Ga2Cu2YBa in P-3m1, trigonal, uniaxial strain ∥ [1-100]: +2.4% by HSE06 hybrid DFT => calculated band gap 0.00 eV
ordered Cs1.5K1.5H2F in C2, monoclinic by DFT (PBEsol) (remark: doubtful) => hole effective mass (harmonic mean over directions) 1.262 m₀